Formula & Case & Functional & Remark & Result \\
\hline
the reaction Al(CH3)2F* → Al(CH3)F* + CH3* on Rh(211) & - & r2SCAN+rVV10//rev-vdW-DF2 & this method puts whole depositions too far uphill; the slab's lower magnetic state isn't used & ΔE of reaction with adsorbates at infinite separation -0.34 eV \\
GeS$_2$ glass & reaction S-S + H2O → S-OH + H-S of one molecule with one S-S bond, single S–S bond (2.06 Å) chosen for a low TS energy, attacked S with 1 S and 1 Ge neighbours, leaving S with 1 S and 1 Ge neighbours at an angle of 100° to the bond & PBE0-D3(BJ) on r2SCAN+rVV10 geometries & the same calculation in r2SCAN+rVV10 missed its lab check on reaction energies; a learned potential made the glass & reaction energy ΔE referenced to the isolated molecule and the bare glass, negative if favorable 0.91 eV \\
the reaction Al(N(CH3)2)(C2H5)* → Al(N(CH3)2)* + C2H5* on Al-terminated D023-ZrAl3(110) & - & rev-vdW-DF2 & this method puts whole depositions too far uphill & ΔE of reaction with adsorbates at infinite separation 0.62 eV \\
Hf(N(CH$_3$)$_2$)3(NH)(ads) → Hf(N(CH$_3$)$_2$)3(ads) + NH(ads) on the Hf/N-terminated HfN(100) surface & - & r2SCAN+rVV10//rev-vdW-DF2 & this method puts whole depositions too far uphill & ΔE of reaction with adsorbates at infinite separation 1.89 eV \\
Al$_3$O$_3$N glass & reaction Al-N + H2 → Al-H + H-N of one molecule with one Al-N bond, lowest-lying among such bonds considered & PBE0-D3(BJ) on r2SCAN+rVV10 geometries & the same calculation in r2SCAN+rVV10 missed its lab check on reaction energies; a learned potential made the glass; the search is unsure in glasses with a metal & reaction energy ΔE referenced to the isolated molecule and the bare glass, negative if favorable -0.16 eV \\
hydroxyl-covered α-Al$_2$O$_3$(0001) surface bearing 15.3 bridging OH groups nm⁻² & reaction O-H* + O-SiCl3* → (O)2SiCl2* + HCl (later ligand exchange; following O-H* + SiCl4 → O-SiCl3* + HCl; the grafted Si is bonded to one O of the surface), 1.37 nm² supercell & r2SCAN+rVV10 & not checked against measurements & reaction energy to separated products at the most favourable site found 0.53 eV \\
O abstraction from adsorbed cyclo[CH(O)CHCHCHCH] by the Cu(111) surface to form Cp(ads) and O(ads) & - & rev-vdW-DF2 & not checked against measurements & ΔE of reaction with adsorbates at infinite separation -0.62 eV \\
SiH$_2$I$_2$* dissociation to SiH$_2$I* and I* on CH$_3$CH(CH$_3$)O-precovered (4.4 nm⁻²), Si-terminated C54-TiSi$_2$(111) & supercell area of 1.36 nm² & optB88-vdW//rev-vdW-DF2 & not checked against measurements; the surface itself rearranges; the layer rearranges into a lower form than its reference; an adsorbed state may be short-lived; the layer rearranges into a higher form than its reference, and a lower one may exist; the layer has a lower arrangement that the search missed; the search may have missed a lower arrangement of the layer & ΔE of reaction with adsorbates at infinite separation 0.20 eV \\
Si$_2$H$_6$* → SiH$_3$SiH$_2$* + H* on Mo(110) already carrying 7.1 × 10¹⁴ F adatoms/cm² & supercell area of 1.12 nm² & rev-vdW-DF2 & not checked against measurements; the layer rearranges into a higher form than its reference, and a lower one may exist; an adsorbate has partly split; an adsorbed state may be short-lived; it may split as it lands & ΔE of reaction with adsorbates at infinite separation -0.05 eV \\
*CCCH$_2$O → *CH$_2$CC + *O over Ir(100) & - & r2SCAN+rVV10//rev-vdW-DF2 & not checked against measurements & ΔE of reaction with adsorbates at infinite separation -0.57 eV \\
the reaction SiClN(C(CH3)(NCH3))(CH3)* → SiN(C(CH3)(NCH3))(CH3)* + Cl* on Co/Si-terminated CoSi2(110) & - & rev-vdW-DF2 & not checked against measurements & ΔE of reaction with adsorbates at infinite separation -0.29 eV \\
the reaction CH3NH* → CH2NH* + H* on Al/Cu-terminated θ-CuAl2(101) & - & rev-vdW-DF2 & not checked against measurements & ΔE of reaction with adsorbates at infinite separation 0.54 eV \\
reaction Mo((CH3)3CN)2(N(CH3)2)* → Mo((CH3)3CN)(N(CH3)2)* + (CH3)3CN* on Mo/Si-terminated tetragonal MoSi2(110) & - & RPBE//rev-vdW-DF2 & this method puts whole depositions too far uphill & ΔE of reaction with adsorbates at infinite separation -0.72 eV \\
Si(110) surface with its remaining dangling bonds terminated by H & reaction CH3* + H* → CH4(g) (recombinative desorption) at two top atoms that face each other across a trough (Si-CH3 and Si-H), 1.25 nm² supercell & RPBE//r2SCAN+rVV10 & not checked against measurements & reaction energy ΔE$_r$ to the isolated products 1.48 eV; pre-desorption reaction energy (to adsorbed products) 1.53 eV; desorption energy of the gaseous product -0.05 eV \\
hydroxylated wurtzite-structure ZnO(10$\bar{1}$0) slab with 3.0 on-top OH, 3.0 bridging OH and 3.0 H$_2$O per nm² & reaction O-H* + SiCl4 → O-SiCl3* + HCl (first ligand exchange), 1.34 nm² supercell & ωB97M-V//r2SCAN+rVV10 & not checked against measurements; a surface atom is also pulled from its site & reaction energy ΔE, separated reactants → separated products 0.35 eV; desorption energy of the gaseous product 0.45 eV \\
the reaction Si(CH3)3(OC(CH3)(CHC(CH3)(O)))* → acac* + Si(CH3)3* on Ni(111) & acac: acetylacetonate & r2SCAN+rVV10//rev-vdW-DF2 & not checked against measurements & ΔE of reaction with adsorbates at infinite separation 0.16 eV \\
amorphous Si$_3$N$_4$ surface terminated with 4.3 NH$_2$ and 4.3 NH per nm² & etch step (*N)SiF3 + HF(g) + HF(g) → *NH + HF(g) + SiF4(g) (HF breaking the last Si-N back bond, with a second HF as the proton's relay; once the site has reacted with 2 HF; the site also has a dative bond to *NH2), pentacoordinate Si, starting bonds 1.61/1.61/1.63 Å to F and 1.73/2.15 Å to N, dissociation of the 1.73 Å bond, 1.16 nm² per cell & HSE06-D3(BJ)//r2SCAN+rVV10 with a CCSD(T) cluster correction & not checked against measurements; its edge-sharing tetrahedra may be unusually reactive; one patch of a glass that a learned potential made; one site of one small amorphous model; the surface is metastable, as it has a lower form & overall reaction energy (isolated reactants to isolated products) -0.51 eV \\
(111) surface of germanium with one H atop every top-layer Ge atom & etch step (*Ge)3GeI + I2(g) → (*Ge)2GeI2 + *GeI (I2 breaking the Ge-Ge back bond), 1.25 nm² supercell & HSE06-D3(BJ)//r2SCAN+rVV10 with a ωB97M-V cluster correction & not checked against measurements; a ligand bridges two atoms, which the equation doesn't show; other bonds change too & reaction energy ΔE$_r$ from the isolated reactants to the product 1.38 eV \\
decomposition of surface-bound SiH$_3$Cl to surface-bound SiH$_3$ and Cl on Si-terminated IrSi(011) (b < a < c) bearing an F precoverage of 5.1 per nm² & supercell area of 1.57 nm² & r2SCAN+rVV10//rev-vdW-DF2 & not checked against measurements; it may split as it lands & ΔE of reaction with adsorbates at infinite separation -0.97 eV \\
glassy GaF$_3$ & ligand transfer F* + Hacac → acac* + HF, which hands acac to a top Ga atom (originally bonded to 5 F), 1.39 nm² supercell & r2SCAN+rVV10 & not checked against measurements; one site of one small amorphous model; other bonds change too; the product has a lower form & overall reaction energy, separated reactants to separated products 0.08 eV; product desorption energy 1.28 eV \\
otherwise hydrogen-covered AlN(0001) surface & reaction Cl* + H* → HCl(g) (recombinative desorption) at two neighbouring top atoms (Al-Cl and Al-H), H on 3 of every 4 surface atoms, 1.00 nm² slab cell & HSE06-D3(BJ)//r2SCAN+rVV10 & not checked against measurements & reaction energy ΔE$_r$ to the isolated products 4.39 eV \\
reaction AlH(CH3)2* → AlH(CH3)* + CH3* on Al/Ni-terminated NiAl(110) precovered with 3.0 Me-amd per nm² & 1.64 nm² cell, Me-amd: N,N'-dimethylacetamidinate & rev-vdW-DF2 & this method puts whole depositions too far uphill & ΔE of reaction with adsorbates at infinite separation -0.40 eV \\
GaAs (110) surface, otherwise clean & reaction H* + H* → H2(g) (recombinative desorption) at two top atoms that face each other across a trough (Ga-H and As-H), 1.35 nm² supercell & RPBE//r2SCAN+rVV10 & not checked against measurements & reaction energy ΔE$_r$ to the isolated products -0.50 eV; pre-desorption reaction energy (to adsorbed products) -0.44 eV; desorption energy of the gaseous product -0.06 eV \\
surface reaction H$_2$O_ads → OH_ads + H_ads on Ru(0001) with 2.9 × 10¹⁴ cm⁻² of preadsorbed PF$_3$ & supercell area of 1.02 nm² & optB88-vdW//rev-vdW-DF2 & not checked against measurements & ΔE of reaction with adsorbates at infinite separation -0.32 eV \\
*CH$_3$CH$_2$I → *C$_2$H$_5$ + *I over Pt(111) & - & RPBE//rev-vdW-DF2 & not checked against measurements & ΔE of reaction with adsorbates at infinite separation -1.00 eV \\
the reaction Al(Me-amd)(C2H5)* → Al(Me-amd)* + C2H5* on Al-terminated Ni2Al3(10-11) & Me-amd: N,N'-dimethylacetamidinate & rev-vdW-DF2 & this method puts whole depositions too far uphill & ΔE of reaction with adsorbates at infinite separation 0.15 eV \\
Mo(PF$_3$)* → Mo* + PF$_3$* on the Si-terminated (110) surface of Mo$_5$Si$_3$ & - & rev-vdW-DF2 & this method puts whole depositions too far uphill; a ligand is bound by another atom than usual & ΔE of reaction with adsorbates at infinite separation 0.34 eV \\
adsorbed Si$_2$H$_6$ → adsorbed SiH$_3$SiH$_2$ + adsorbed H on Ni/Si-terminated NiSi(111) bearing 1.3 iPr-amd ligands per nm² & 1.54 nm² cell, iPr-amd: N,N'-diisopropylacetamidinate & optB88-vdW//rev-vdW-DF2 & not checked against measurements; an adsorbed state may be short-lived & ΔE of reaction with adsorbates at infinite separation -1.26 eV \\
otherwise hydrogen-covered InN(0001) surface & reaction OH* + H* → O* + H2(g) (elimination from an adsorbed fragment; the group's H leaves with the other site's H) at two neighbouring top atoms (In-OH and In-H), H on 3 of every 4 surface atoms, 1.30 nm² slab cell & HSE06-D3(BJ)//r2SCAN+rVV10 & not checked against measurements; the surface rearranged as it relaxed & reaction energy ΔE$_r$ to the isolated products 1.25 eV; pre-desorption reaction energy (to adsorbed products) 1.10 eV; desorption energy of the gaseous product 0.15 eV \\
(001) surface of monoclinic HfO$_2$, hydroxylated with 7.6 bridging OH per nm² & reaction O-H* + O-Ta(NMe2)4* → (O)2Ta(NMe2)3* + HNMe2 (later ligand exchange; following O-H* + Ta(NMe2)5 → O-Ta(NMe2)4* + HNMe2; the grafted Ta is bonded to two O and one OH of the surface), cell area 1.06 nm² & rev-vdW-DF2//r2SCAN+rVV10 & not checked against measurements & reaction energy to the infinitely separated products, at the most favorable site found -0.70 eV; energy of reaction to the adsorbed products, without desorption -0.87 eV \\
HfF$_4$(100) surface & ligand transfer F* + SiBr4 → Br* + SiFBr3, which hands Br to a top Hf atom (originally bonded to 6 F), 1.52 nm² supercell & rev-vdW-DF2//r2SCAN+rVV10 & not checked against measurements; the product has a lower form & overall reaction energy, separated reactants to separated products 0.18 eV; product desorption energy 0.59 eV \\
clean Al(111) & reaction Cl* + SiH3* → SiH3Cl (ligand's removal by a reducing agent's fragment; following SiH3Cl → SiH3* + Cl*; the grafted Si is bonded to one Al of the surface), 1.10 nm² supercell & r2SCAN+rVV10 & not checked against measurements; its electronic state is in doubt & pre-desorption reaction energy (to adsorbed products) 0.41 eV; desorption energy of the gaseous product 0.25 eV \\